Computed values

* C18H10F12I2N2 (P-1): r2SCAN+rVV10 bandgap pressure coefficient α_P -94.3 meV/GPa, computed band gap volume deformation potential 1.10 eV, computed rate of change of the minimum vertical gap with the natural logarithm of volume 1.10 eV, bulk modulus 11.7 GPa
* PdAuSi (F-43m): r²SCAN optical absorption per unit volume of a small spherical particle in water between 400 and 700 nm 42 μm²/μm³, optical absorption per unit volume of a small spherical particle in water between 700 and 1350 nm 0.80 μm²/μm³
* TaCrGe (tantalum chromium germanide) (P-62m): r²SCAN formation energy per atom -0.2 eV per atom
* intermetallic SrPd2Al3 (P6/mmm): r²SCAN colour parameter L* 82, a* (CIELAB colour) 0.00, b* value 10, C* value in CIELAB color space 10
* intermetallic Ni3Ir2Zn2 (C2/m): r²SCAN magnetic moment 0.3 μB per atom
* rubidium ditungstate (P21/c): r²SCAN mean atomic volume 15 A^3/atom
* intermetallic PtAuZn4 (C2/m): r²SCAN spectral reflectance R(λ) at 450 nm 54 %, spectral reflectance R(λ) at 550 nm 60 %, spectral reflectance R(λ) at 633 nm 72 %, spectral reflectance R(λ) at 650 nm 74 %
* HfTiCu3 (P4/nmm): r²SCAN unscreened intraband plasma energy 3.15 eV, minimum unscreened plasma energy over polarizations 1.86 eV, position of the lowest plasmon resonance 14.47 eV, solar absorptance α_s (opaque) 45 %, T_lum (film thickness 10 nm) 22 %, width of the photon-energy range with hyperbolic dispersion 0.00 eV
* intermetallic HfAu3 (I4/mmm): r²SCAN optical absorption per unit volume of a small spherical particle in water between 400 and 700 nm 20 μm²/μm³, optical absorption per unit volume of a small spherical particle in water between 700 and 1350 nm 5.6 μm²/μm³
* LaInSn2Cl8 (lanthanum indium tin chloride) (P-1): r2SCAN+rVV10 average Bader charge of La 2.13 e, average Bader charge of In 0.83 e, average Bader charge of Sn 1.34 e, average Bader charge of Cl -0.71 e
* Ta3Si (tantalum silicide) (I-4): r²SCAN real permittivity ε′ at 633 nm 2.2, imaginary part of the dielectric constant at a wavelength of 633 nm 25
* Ca6VO8 (calcium vanadium oxide) (I4/mmm): r2SCAN+U minimum vanadium–oxygen bond distance d_min 1.97 Å, minimum calcium–oxygen bond distance d_min 2.35 Å
* intermetallic Ni2AgGa2 (P4/mbm): r²SCAN colour parameter L* 76, a* (CIELAB colour) -3, b* value 1, C* value in CIELAB color space 3
* UBr2F (R3m): HSE computed band gap 2.2 eV
* FeCr2Ti3(PO4)6 (P1): HSE maximum magnitude of the atomic-sphere moment μ(Fe) 3.46 μB, maximum magnitude of the atomic-sphere moment μ(Cr) 3.27 μB
* intermetallic Ru5AuAl6 (Immm): r²SCAN (remark: metallic, and in good metals electrons carry most of the heat) ratio of bulk modulus to shear modulus 1.74, longitudinal speed of sound 6.47 km/s, shear-wave speed c_s 3.69 km/s, Debye-averaged speed of sound 4.10 km/s, θ_D 512 K, minimum lattice thermal conductivity 1.4 W/(m·K)